{"compound": "matlockite-type calcium hydride bromide(001)", "method": "r²SCAN+rVV10", "γ_surf [J/m²]": 0.15}
{"compound": "β-lithium aluminium oxide", "method": "DFT (r2SCAN)", "total magnetic moment per atom [Bohr magnetons per atom]": 0.00}
{"compound": "Ag3 S4 Sb1", "space_group": "I-42m", "method": "DFT (r2SCAN)", "total magnetic moment per atom [Bohr magnetons per atom]": 0.00}
{"compound": "Nb2 Si1 V3", "space_group": "P63/mmc", "method": "DFT (r2SCAN)", "total magnetic moment per atom [Bohr magnetons per atom]": 0.00}
{"compound": "Lu3Y", "space_group": "P63/mmc", "method": "DFT (r2SCAN)", "theoretical energy band gap [eV]": 0.00}
{"compound": "CoAlSi", "space_group": "P21/m", "system": "(100) surface, no spin", "method": "DFT (r2SCAN)", "workfunction [eV]": 4.55}
{"compound": "Ca2 Mn3 O8", "space_group": "C2/m", "method": "hybrid DFT (HSE06)", "E_f [eV/atom]": -2.21}
{"compound": "stannite-type Cu2ZnSiTe4", "method": "DFT (r2SCAN)", "bulk modulus K [GPa]": 57}
{"compound": "Ca1 Gd4 O7", "space_group": "P-1", "method": "DFT (r2SCAN)", "remark": "the magnetic order is undecided", "largest local moment [μB]": 6.86, "net magnetization [T]": 0.23, "energy gain of the FM state over the most stable alternative spin configuration [meV per magnetic atom]": -4}
{"compound": "Co1 Mg1 Zn1", "space_group": "P4122", "method": "DFT (r2SCAN)", "average volume per atom [Å³ per atom]": 14.5}
{"compound": "Ge1 Se2 Y3", "space_group": "Immm", "method": "DFT (r2SCAN)", "total magnetic moment per atom [Bohr magnetons per atom]": 0.00}
{"compound": "O20 Sr1 V8", "space_group": "P1", "method": "r²SCAN+U", "remark": "the magnetic order is undecided", "largest local moment [μB]": 0.58, "net magnetization [T]": 0.06, "energy gain of the FM state over the most stable alternative spin configuration [meV per magnetic atom]": 0.0}
{"compound": "S2 Tl3", "space_group": "P21/m", "method": "r²SCAN+rVV10", "total magnetic moment per atom [Bohr magnetons per atom]": 0.00}
{"compound": "O8 Sr1 Te3", "space_group": "P42/m", "method": "hybrid DFT (HSE06)", "theoretical direct gap E_g^dir [eV]": 3.76}
{"compound": "boron(III) chloride (BCl3)", "space_group": "P63/m", "method": "hybrid DFT (HSE06)", "theoretical direct gap E_g^dir [eV]": 6.31}
{"compound": "Hf1 Ti3", "space_group": "P63/mmc", "method": "DFT (r2SCAN)", "theoretical energy band gap [eV]": 0.00}